DFT results

Q: What does r²SCAN give for a phosphorus-on-oxygen substitution in baddeleyite-type HfO<sub>2</sub> (O site, CN = 4 (Hf), d<sub>avg</sub> = 2.20 Å, M = 1 μB (q = +4), 0 μB (q = +3)) (remark: it has rearranged away from the named sites; one charge is never the lowest (negative U); such values missed their lab check)?
A: The PL FWHM (0 K, electron capture, initial charge +4) is 0.48 eV.

Task: estimate the rev-vdW-DF2 result for fluorine adatom layer on the aluminum-terminated Al<sub>3</sub>Ti(110) surface (slab area 1.4 × 10⁻¹⁴ cm² per cell) (remark: the surface itself rearranges; may be far too high, as forms that rebuild the surface were set aside).
Answer: work function Φ at 15.0 nm⁻² 4.84 eV, layer-averaged Bader charge of the adsorbates at a surface density of 15.0 nm⁻² -0.92 e, work function Φ at 18.6 nm⁻² 4.45 eV and layer-averaged Bader charge of the adsorbates at a surface density of 18.6 nm⁻² -0.92 e

Task: estimate the r2SCAN+rVV10//rev-vdW-DF2 result for MoO(HCl)(NH)Cl<sub>2</sub>* dissociation to MoO(NH)Cl<sub>2</sub>* + HCl* on β-Mo<sub>2</sub>N(001) (Mo/N termination) (remark: the same calculation in rev-vdW-DF2 missed its lab check; only an estimate, as no saddle converged).
Answer: barrier height from the adsorbed reactant to the transition state 0.28 eV

Q: What does r2SCAN on r2SCAN+rVV10 geometries give for the reaction Si-O + HF → Si-F + H-O of one molecule with one Si-O bond in borophosphosilicate glass with a 3:2:14 molar ratio of boron to phosphorus to silicon (model composition Si<sub>28</sub>B<sub>6</sub>P<sub>4</sub>O<sub>75</sub>) (scission of a representative 1.62 Å bond, with 4 O around the attacked silicon and 2 Si subtending 143° at the leaving oxygen) (remark: the same calculation in r2SCAN+rVV10 missed its lab check on reaction energies; the glass is a bond-switching model)?
A: The Δ<sub>r</sub>E relative to the infinitely separated molecule and glass, negative if exoergic is 0.09 eV.